First-principles data

According to PBE, a film, in (11-20) orientation, of NbTaC (~9 Å thick, outermost Ta replaced by Hf) has a density of states within about 0.2 eV of the Fermi level of 0.533 states/eV per atom.
According to r2SCAN, the (101) surface of Zr2Ir (I4/mcm) (10.6 Å film) has a density of states within about 0.2 eV of the Fermi level of 1.067 states/eV per atom.
According to PBEsol, SnNiCuAg (F-43m, #216) has a density of states within about 0.2 eV of the Fermi level of 0.417 states/eV per atom and a mean Fermi velocity of 7.992 10⁵ m/s.
At the PW91 level, CuAu<sub>2</sub> (P-3m1, #164) shows a density of states within about 0.2 eV of the Fermi level of 0.281 states/eV per atom and a mean Fermi velocity of 11.87 10⁵ m/s.
According to PBE, NbZr<sub>2</sub>HfN<sub>4</sub>(11-20) (P-6m2, #187) (film thickness 7.7 Å) has a density of states within about 0.2 eV of the Fermi level of 0.591 states/eV per atom.
According to PBEsol, RuScGe(10-10) (P-62m, #189) (film thickness 17.8 Å) has a density of states within about 0.2 eV of the Fermi level of 0.493 states/eV per atom.
According to RPBE, the (010) surface of PdCuSn2 (Pnnm) (3.5 Å film) (remark: doubtful) has a density of states within about 0.2 eV of the Fermi level of 0.465 states/eV per atom.
At the PBEsol level, the (11-20) surface of TiWC (P3m1) (6.0 Å film) shows a density of states within about 0.2 eV of the Fermi level of 0.880 states/eV per atom.
At the PBE level, Mo<sub>2</sub>W(10-10) (P-3m1, #164) (film thickness 11.5 Å) shows a density of states within about 0.2 eV of the Fermi level of 0.677 states/eV per atom.
According to PBE, CaF2-type CoSi<sub>2</sub>(111) (film thickness 15.5 Å) has a density of states within about 0.2 eV of the Fermi level of 0.483 states/eV per atom.
At the PBE level, the (001) surface of PtCu2Al2 (C2/m) (13.4 Å film) shows a density of states within about 0.2 eV of the Fermi level of 0.295 states/eV per atom.
At the PBE level, a film, in (001) orientation, of NiZr (~8 Å thick, outermost Ni replaced by Pt) shows a density of states within about 0.2 eV of the Fermi level of 0.916 states/eV per atom.
According to WC, rutile WO<sub>2</sub> has a density of states within about 0.2 eV of the Fermi level of 0.291 states/eV per atom.
At the PBEsol level, a (0001) film of TaSi2 (about 9 Å thick, with Zr for the outermost Ta) shows a density of states within about 0.2 eV of the Fermi level of 0.598 states/eV per atom.
According to PBEsol, a film, in (10-10) orientation, of Mg<sub>2</sub>Ba (~11 Å thick, outermost Mg replaced by Na) has a density of states within about 0.2 eV of the Fermi level of 1.017 states/eV per atom.
According to vdW-DF-cx, Pd<sub>4</sub>S(100) (P-42<sub>1</sub>c, #114) (film thickness 10.4 Å) has a density of states within about 0.2 eV of the Fermi level of 0.847 states/eV per atom.
According to PBE, Nb<sub>2</sub>AsP(100) (Imm2, #44) (film thickness 6.8 Å) has a density of states within about 0.2 eV of the Fermi level of 0.665 states/eV per atom.
At the PBE level, a two-dimensional crystal of VHfSe<sub>4</sub> (P2/m, #10) (layer count 1) shows a density of states within about 0.2 eV of the Fermi level of 0.430 states/eV per atom, a spin polarisation near the Fermi level of 77.02 % and a largest spin moment on one atom of 1.198 μB.
At the r2SCAN level, the (11-20) surface of EuGe2-type CaSi2 (P-3m1) (15.5 Å film) shows a density of states within about 0.2 eV of the Fermi level of 0.196 states/eV per atom.
According to PBEsol, hexagonal MoP(11-20) (film thickness 9.6 Å) has a density of states within about 0.2 eV of the Fermi level of 0.897 states/eV per atom.
According to optB88-vdW, Al<sub>5</sub>Co<sub>2</sub> (C2/m, #12) has a density of states within about 0.2 eV of the Fermi level of 0.377 states/eV per atom.
According to r2SCAN+rVV10, GdC<sub>2</sub>(110) (I4/mmm, #139) (film thickness 5.2 Å) (remark: not the ground state) has a density of states within about 0.2 eV of the Fermi level of 0.272 states/eV per atom, a spin polarisation near the Fermi level of 2.46 % and a largest spin moment on one atom of 6.772 μB.
According to PBE, Ti<sub>2</sub>O<sub>3</sub>(0001) (R-3c, #167) (film thickness 11.5 Å) has a density of states within about 0.2 eV of the Fermi level of 0.856 states/eV per atom.
At the r2SCAN level, the (100) surface of CaPd2As2 (I4/mmm) (6.4 Å film) shows a density of states within about 0.2 eV of the Fermi level of 0.386 states/eV per atom.
According to PBEsol, WTaO<sub>4</sub>(010) (Cmmm, #65) (film thickness 7.0 Å) (remark: doubtful) has a density of states within about 0.2 eV of the Fermi level of 0.388 states/eV per atom.
According to r2SCAN, NbSiAs(100) (P4/nmm, #129) (film thickness 5.3 Å) has a density of states within about 0.2 eV of the Fermi level of 0.734 states/eV per atom.
According to optB88-vdW, Al<sub>3</sub>Zn<sub>2</sub>(001) (Immm, #71) (film thickness 21.2 Å) has a density of states within about 0.2 eV of the Fermi level of 0.358 states/eV per atom.
According to PBEsol, CoFe<sub>2</sub>Mn(11-20) (P3m1, #156) (film thickness 3.7 Å) (remark: doubtful: the cells may differ in a second way, such as a distortion that only some of them made, so their differences needn't come from the stated change) has a density of states within about 0.2 eV of the Fermi level of 2.309 states/eV per atom.
At the PBEsol level, MnP-type SnPd(100) (film thickness 6.1 Å) (remark: doubtful) shows a density of states within about 0.2 eV of the Fermi level of 0.542 states/eV per atom.
According to PBE, Al<sub>3</sub>N<sub>2</sub>As (Imm2, #44) has a density of states within about 0.2 eV of the Fermi level of 0.152 states/eV per atom.
According to PBE, Bi<sub>3</sub>Pt<sub>2</sub>Sb(0001) (R-3, #148) (film thickness 7.9 Å) has a density of states within about 0.2 eV of the Fermi level of 0.477 states/eV per atom.
According to PBE, LiAuSn (P63/mmc) has a density of states within about 0.2 eV of the Fermi level of 0.279 states/eV per atom.